DFT results

Zr3AlN2 (space group P63/mmc) was studied in r²SCAN, where its unit-cell parameter a equals 3.227 Å and its c-axis lattice parameter equals 19.82 Å.

Within r²SCAN, Zr-site Sn (3-fold site) in ZrMoCN (space group P3) (substituted fraction x = 1/9) is found to have a unit-cell parameter a of 5.361 Å, a c-axis lattice parameter of 5.902 Å, an average distance from the dopant site to its 3 nearest neighbors of 2.202 Å and a volumetric strain based on volume per atom of 0.399 %.

MoCoSi (space group F-43m) was studied in PBEsol, where its unit-cell parameter a equals 5.491 Å, its mass density equals 7.342 g/cm3, its mean distance to the closest neighbouring atom equals 2.377 Å and its closest atom–atom distance equals 2.377 Å.

Within PBEsol, LiSn2Cl5 (space group P1) is found to have a unit-cell parameter a of 5.487 Å, a cell parameter along the b axis of 6.468 Å, a c-axis lattice parameter of 6.765 Å, a mass density of 3.321 g/cm3, a mean distance to the closest neighbouring atom of 2.560 Å and a Sn–neighbour distance averaged over the 6 closest atoms of 2.825 Å.

Within r2SCAN+rVV10, Sn-site Pd in CdI2-type tin diselenide (substituted fraction x = 1/9) is found to have a unit-cell parameter a of 3.809 Å, a c-axis lattice parameter of 6.202 Å, an average distance from the dopant site to its 6 nearest neighbors of 2.543 Å and a volumetric strain based on volume per atom of -1.565 %.

Within HSE06, Cd-site Bi (next to 3 S and 1 Se) in MgCd3S3Se (space group P1) (substituted fraction x = 1/12) is found to have a unit-cell parameter a of 4.196 Å, a cell parameter along the b axis of 7.226 Å, a c-axis lattice parameter of 7.294 Å, an average distance from the dopant site to its 4 nearest neighbors of 2.841 Å and a volumetric strain based on volume per atom of 1.837 %.

In3Al3As4Sb2 (space group P2) was studied in r²SCAN, where its unit-cell parameter a equals 6.060 Å, its cell parameter along the b axis equals 6.046 Å and its c-axis lattice parameter equals 9.520 Å.

Y2Ni3IrGe4 (space group P-4m2) was studied in r²SCAN, where its unit-cell parameter a equals 4.038 Å and its c-axis lattice parameter equals 9.875 Å.

Ti-site vanadium in Hf5TiN6 (space group P-6m2) (substituted fraction x = 1/4) was studied in r²SCAN, where its unit-cell parameter a equals 3.109 Å, its c-axis lattice parameter equals 16.13 Å, its average distance from the dopant site to its 6 nearest neighbors equals 2.186 Å and its volumetric strain based on volume per atom equals -0.337 %.

NpCo2 (space group Fd-3m) was studied in PBEsol, where its unit-cell parameter a equals 6.800 Å. In experiments on NpCo2 (Fd-3m), a = 7.043 Å (Laves phase, polycrystal).

Within r²SCAN, B-site Zn (site 3 of 4) in YMoB4 (space group Pbam) (substituted fraction x = 1/32) is found to have a unit-cell parameter a of 6.092 Å, a cell parameter along the b axis of 11.74 Å, a c-axis lattice parameter of 3.620 Å, an average distance from the dopant site to its 3 nearest neighbors of 2.018 Å and a volumetric strain based on volume per atom of 1.923 %.

ScIrSn (space group P4/nmm) was studied in r²SCAN, where its unit-cell parameter a equals 4.255 Å and its c-axis lattice parameter equals 6.662 Å.

Within HSE06, a two-dimensional structure of Ga3TeSeS is found to have a unit-cell parameter a of 3.832 Å, a cell parameter along the b axis of 19.80 Å and a thickness excluding van der Waals radii of 4.948 Å.

Within PBEsol, Fe2Co (space group P-6m2) is found to have a unit-cell parameter a of 2.426 Å, a c-axis lattice parameter of 11.57 Å, a mass density of 9.602 g/cm3, a mean distance to the closest neighbouring atom of 2.373 Å and a closest atom–atom distance of 2.362 Å.

Nb-site vanadium (14-fold site) in Ta3Nb4Fe (space group P4/mmm) (substituted fraction x = 1/16) was studied in PBEsol, where its unit-cell parameter a equals 3.207 Å, its c-axis lattice parameter equals 12.86 Å, its average distance from the dopant site to its 14 nearest neighbors equals 2.890 Å and its volumetric strain based on volume per atom equals -0.836 %.

Sn-site Ti in strontium orthostannate (space group P42/ncm) (substituted fraction x = 1/4) was studied in HSE06, where its unit-cell parameter a equals 5.702 Å, its c-axis lattice parameter equals 12.48 Å, its average distance from the dopant site to its 6 nearest neighbors equals 1.968 Å and its volumetric strain based on volume per atom equals -2.304 %.